DFT results

At the DFT (PBEsol) level, hexagonal Co7 Ru1 (P-6m2, hexagonal) shows an average volume per atom of 10.7 A^3/atom.
According to TM, tetragonal Cr1 Ni3 Pt4 (I4/mmm, tetragonal) has a net magnetic moment μ of 0.59 μB per atom.
According to SevenNet-l3i5 (machine-learned potential), Sr3Sc2O5Te (P4/mmm) (remark: without LO-TO splitting) has a highest optical phonon frequency at Γ of 682 1/cm.
According to DFT (PBEsol), tetragonal Bi2 Ga1 In2 P1 (I-4m2, tetragonal) has a lowest Γ-point phonon frequency excluding acoustic modes (imaginary reported as negative) of 26.44 1/cm.
At the r2SCAN+D3(BJ) level, rhombohedral Ga1 In1 S1 Se1 (R3m, rhombohedral) (+1.6% (0001) biaxial strain, out-of-plane dimension fixed) shows a calculated direct band gap of 0.807 eV.
At the r2SCAN meta-GGA level, rhombohedral Hf3 O8 Ti1 (R-3m, rhombohedral) (pressure: 16 GPa) shows a conduction-band effective mass of 2.42 mₑ.
At the PBEsol+DMFT level, monoclinic Cu1 S3 Ti1 (P2_1/m, monoclinic) shows a maximum long-time d-shell magnetic moment in the paramagnetic phase of 0.022 μB, a largest unscreened (instantaneous) d-shell local moment of 1.479 μB and a quasiparticle mass enhancement of 1.051.
According to MACE-MPA-0 (machine-learned potential), trigonal O6 Sr1 Te1 Zr1 (P312, trigonal) has an average volume per atom of 15.6 A^3/atom.
According to r2SCAN meta-GGA, rhombohedral Sc6 Sn1 Te10 (R-3m, rhombohedral) has a calculated E_gap of 0.32 eV.
According to DFT (PBEsol), rhombohedral Lu1 Na1 Te2 (R-3m, rhombohedral) has a lattice constant a of 4.288 Å, a lattice parameter c of 22.36 Å, a crystal density of 6.340 g/cm^3 and a mean NN distance of 3.054 Å.
According to r2SCAN meta-GGA, NbPd6Cu (Amm2) (+1% biaxial strain in the (010) plane) has a calculated E_gap of 0.00 eV.
According to evGW0@r2SCAN, tetragonal Pb1 S4 Sr3 (P4/mmm, tetragonal) (in the Sr3CaS4 lattice) has a calculated direct band gap of 2.194 eV.